compound, space group, system, theory, result
Ba3Al4O9, P-1, -, r²SCAN, ΔHf -3.27 eV/atom
Mg2HgZn2Se5, I-4m2, conduction electrons, HSE06 + SOC, thermopower at 300 K for a doping level of 1e+18 cm⁻³ -259 μV/K; thermopower at 300 K for a doping level of 1e+19 cm⁻³ -97 μV/K; thermopower at 300 K for a doping level of 1e+20 cm⁻³ -25 μV/K